Simulation summary

K4TlInCl6 (C2/m); HSE06; ΔHf -1.71 eV/atom
NiSb2 (Pa-3); LDA (remark: doubtful: it includes the strain energy of another functional's geometry); ΔHf -0.21 eV/atom [experiment: NiSb2 (ε, Pnnm): formation enthalpy = -74.1 kJ/mol, or -0.256 eV/atom]
SrAs2S6 (P-31m); HSE06; ΔHf -0.30 eV/atom
Pd8SnSb2 (C2/m); BEEF-vdW (remark: doubtful: it includes the strain energy of another functional's geometry); ΔHf -0.42 eV/atom
Zr6AlGa2N3 (C2/m); PBEsol; ΔHf -1.21 eV/atom
NbCr2W2 (Cm); HSE06 (remark: doubtful: it includes the strain energy of another functional's geometry); ΔHf 0.46 eV/atom
Mn6Co5Ga (Cmmm); PBEsol; ΔHf 0.00 eV/atom
chalcopyrite AgAlSe2 (I-42d); PET-OMat-S (machine-learned potential); ΔHf -0.62 eV/atom
Zn5SeTe4 (I-4m2); r2SCAN; ΔHf -0.61 eV/atom
Mn2Fe2Pt4Ni5 (Cm); PBEsol; ΔHf -0.13 eV/atom
MnAlSi (P4/nmm); optB86b-vdW (remark: doubtful: it includes the strain energy of another functional's geometry); ΔHf -0.31 eV/atom
Bi3GaS3Te2Se (Pm); LAK (remark: doubtful: it includes the strain energy of another functional's geometry); ΔHf -0.35 eV/atom
NaMg2AlSeS3 (Cm); PET-MAD-S 1.6 (machine-learned potential); ΔHf -1.49 eV/atom
Y3Sn2Ge2 (Cmcm); LDA (remark: doubtful: it includes the strain energy of another functional's geometry); ΔHf -0.84 eV/atom
CsRbNa2SeS (Imm2); r2SCAN; ΔHf -1.30 eV/atom
MgZnCd2O4 (Pmmm); HSE06 (remark: doubtful: it includes the strain energy of another functional's geometry); ΔHf -1.46 eV/atom